compound & system & theory & remark & result \\
\hline
six-coordinate site of α-AlF₃(011̄2) & ligand transfer F* + AlCl(CH3)2 → CH3* + AlFCl(CH3), which hands CH3 to a top Al atom (originally bonded to 6 F), periodic surface cell, 1.92 nm² in area & transition-state theory on ωB97M-V//r²SCAN+rVV10 & r2SCAN+rVV10 missed its lab check on barriers; a higher saddle may lie on the way; a lower path may exist; the barrier may be largely the molecule's release from another site; the products lie above the transition state; the saddle may be that of another motion & log10 of the rate constant of crossing the barrier in s⁻¹ (from the adsorbed state, 150 °C) -4.7; log10 of the rate constant of crossing the barrier in s⁻¹ (from the adsorbed state, 250 °C) -1.4; log10 of the rate constant of crossing the barrier in s⁻¹ (from the adsorbed state, 350 °C) 0.8 \\
pristine C54 TiSi₂(001) & C atom (bonded to 3 H and C) of intact adsorbed BuSH, areal coverage of 0.64 per square nanometer & PBEsol ΔSCF on r²SCAN+rVV10 geometries & its lab check passed, but had no case like this; the thin slab distorts; the surface is metastable, as it has a lower form & core-level C 1s binding energy (from the Fermi level, calibrated to one measured line) 285.35 eV \\
breaking of the Si-O bond in a cluster model of SiO₂, Si(OH)F₂-OSi(OH)₃, on reaction with OH⁻ in the aqueous phase & associative pathway, 3 additional explicit waters, etchant concentration 1 mol/L & r²SCAN-D4/SMD//B3LYP-D4 & this method missed its lab check & Gibbs energy of the reactant complex relative to the separated reactants (25 °C) -57.5 kJ/mol; Gibbs energy of the first transition state relative to the separated reactants (Si-O forms and H transfer, 25 °C) -18.4 kJ/mol; Gibbs energy of the intermediate relative to the separated reactants (adduct, 25 °C) -68.4 kJ/mol; Gibbs energy of the second transition state relative to the separated reactants (Si-O breaks, 25 °C) -16.6 kJ/mol; Gibbs energy of the product complex relative to the separated reactants (25 °C) -60.9 kJ/mol \\
amorphous Al₂O₃ surface with an OH density of 7.2 nm⁻² & reaction [C2H3O2]* + MoF6 → F* + [C2H3O2]MoF5* at a full inhibitor layer of acetic acid (bound by AcOH + OH* → C2H3O2* + H2O; 5.4 per nm²), less one molecule per cell,, in-plane cell area 1.11 nm², pressure of the gas 10 Pa & transition-state theory on optB88-vdW//r²SCAN+rVV10 & not checked against measurements; from a constrained structure, not a true saddle; one patch of a glass that a learned potential made; the product can fall back, so it assumes a further step that takes 1 s; the reference layer relaxed to a lower form; the slab has a lower form; with estimated vibrations & log10 of the net rate per site in s⁻¹, ignoring competing reactions (250 °C) -13.3; log10 of the net rate per site in s⁻¹, ignoring competing reactions (400 °C) -13.2; log10 of the net rate per site in s⁻¹, ignoring competing reactions (550 °C) -13.1 \\
one chlorine atom on defect-free free-standing hexagonal bilayer SiO₂ & at its deepest site & RPBE-D3(0) on r²SCAN+rVV10 geometries & - & net spin moment 1 μB \\
the first intermediate in the aqueous cleavage of the Ge-Si bond of GeH3-SiH3 (a cluster model of SiGe) by F⁻ & 3 further explicit waters, etchant at 1 mol/L, direct path with no adduct; at this point: with the bond broken and a new group on the center & ωB97M-V/SMD//B3LYP-D4 & - & Ge-Si Wiberg bond order (bond to the leaving group) 0.06; intrinsic atomic orbital charge on the central Ge 0.83 e; intrinsic atomic orbital charge on the leaving Si -0.24 e; Ge-F Wiberg bond order (new bond) 0.52 \\
non-crystalline In-Ga oxide of metal composition In:Ga = 1:1 & Ga atom (bonded to 4 O; 3.11 Å from the defect) at an O vacancy holding one H (charge +1; as H on metal; the missing O was bonded to 2 In and 1 Ga; nearest metals Ga at 1.7 Å, In at 2.1 Å, In at 2.8 Å, Ga at 3.1 Å and Ga at 3.2 Å) & r²SCAN & not checked against measurements; a learned potential made the glass; without the cell's charged background, about 0.2 eV higher per unit of positive charge; with the core hole its sign may differ & initial-state Ga 1s binding-energy shift (relative to its element's mean in the defect-free film) -0.24 eV; initial-state Ga 1s binding-energy shift (relative to the same atom without the defect) 0.03 eV \\
gaseous Sn(tBu)(NMe2)3 & name: (tert-butyl)tris(dimethylamido)tin & r²SCAN-D4//ωB97X-D3(BJ) & not checked against measurements & vertical ionization energy 6.65 eV; adiabatic ionization energy 6.63 eV; adiabatic electron affinity 0.40 eV; anion vertical detachment energy 1.20 eV \\
clean tungsten (110) surface & reaction Mo(CO)6 → Mo(CO)5* + CO* at a full inhibitor layer of trimethoxy(propyl)silane (bound by Si(nPr)(OMe)3 → SiC5H13O2* + CH2O* + ½ H2; 2.0 per nm²), less one molecule per cell,, in-plane cell area 1.48 nm², pressure of the gas 10 Pa & transition-state theory on r²SCAN+rVV10 & not checked against measurements; from a constrained structure, not a true saddle; the reference layer relaxed to a lower form; with estimated vibrations & log10 of the reverse rate constant in s⁻¹ (250 °C) 9.2; log10 of the reaction probability per collision (250 °C) 0.0 \\
gaseous Cu3(C5HF6N2)3 in the saturated vapor over solid Cu3(C5HF6N2)3 (C5HF6N2 has SMILES FC(F)(F)c1cc(C(F)(F)F)[n-]n1) & crystalline molecular solid, P1̄ symmetry, primitive-cell Z = 2 & PBE0-D4//rev-vdW-DF2 & the same calculation in rev-vdW-DF2 missed its lab check on differences between like compounds; melting and decomposition are ignored; this method overstates metal-organics' vapor pressures, on average over tenfold; a very soft mode may overstate the entropy and pressure & mole fraction (at the temperature where the vapor pressure is 1 Torr) 1 \\
the reaction BHN(C(CH3)(NCH3))(CH3)* → BN(C(CH3)(NCH3))(CH3)* + H* on Ru(0001) & - & optB88-vdW//rev-vdW-DF2 & the same calculation in rev-vdW-DF2 missed its lab check & activation barrier from the adsorbed reactant 0.24 eV \\
β-Si₃N₄ & N-site P, 6h Wyckoff site, 3 Si neighbours, mean distance 1.74 Å & DD-RSH-CAM & - & zero phonon line (electron capture at charge +1) 5.37 eV; relaxation energy (electron capture at charge +1) 1.17 eV; mean phonon energy (electron capture at charge +1) 65 meV; lower bound on the Huang Rhys factor (electron capture at charge +1) 17.9; classical barrier to nonradiative capture (electron capture at charge +1) 3.77 eV; emission peak if radiative (electron capture at charge +1) 4.20 eV \\